{"compound": "Al2O5Sn", "space_group": "P-1", "system": "-0.8% biaxial strain in the (001) plane", "method": "PBE", "remark": "doubtful", "longest O–neighbour distance in the first coordination sphere [Å]": 1.995}
{"compound": "AlBi3Ga3P", "space_group": "Cm", "method": "AM05", "formation energy from the elements [eV/atom]": -0.01}
{"compound": "HgSO4", "space_group": "F-43m", "system": "at 2 GPa", "method": "PBE", "remark": "doubtful", "mh* (harmonic average over directions) [m₀]": 5.958}
{"compound": "AlCuNi", "space_group": "P3m1", "method": "EAM (force field)", "remark": "doubtful: it relaxed to a cell whose proportions differ from the given one's by over 8%", "second-order elastic constant C44 [GPa]": 20.82, "VRH Poisson's ratio": 0.336, "aggregate compressional wave velocity VP [km s⁻¹]": 3.979, "polycrystalline shear wave velocity [km s⁻¹]": 1.978, "elastic Debye temperature θD [K]": 280.3}
{"compound": "PbSe2Zn", "space_group": "R-3m", "system": "on the lattice of PbZnS2", "method": "PBEsol", "DOS within ~0.2 eV of EF [states/eV per atom]": 0.096}
{"compound": "NbW3S8", "space_group": "Cmcm", "method": "r2SCAN+SOC", "remark": "doubtful: it includes the strain energy of another functional's geometry", "relative energy E_rel (reference: Pmm2 ordering) [meV/atom]": -6.280}
{"compound": "AlCoCuTi", "space_group": "P4mm", "method": "PBE", "volume [Å3/atom]": 13.1}
{"compound": "Al3NP2", "space_group": "C222", "system": "+2% uniaxial strain along [100], other dimensions held", "method": "PBEsol", "avg. NN distance rNN [Å]": 2.108, "shortest P–neighbor distance in the first coordination shell [Å]": 2.312, "longest P–neighbour distance in the first coordination sphere [Å]": 2.377}
{"compound": "Sn3SSeTe", "space_group": "Imm2", "method": "revPBE", "formation energy from the elements [eV/atom]": -0.39}
{"compound": "SeSn", "system": "2D sheet, +2% biaxial strain in its plane", "method": "HSE06@PBE", "computed bandgap energy [eV]": 1.54}
{"compound": "FePd6Pt", "space_group": "P4/mmm", "system": "on the lattice of FePtNi6", "method": "PBEsol", "magnetic moment per atom [μ_B/atom]": 0.49}
{"compound": "cubic perovskite O3SnSr", "method": "PBEsol", "remark": "doubtful", "computed bandgap energy [eV]": 1.26, "observed": "O3SnSr (Pnma): band gap = 3.93 eV"}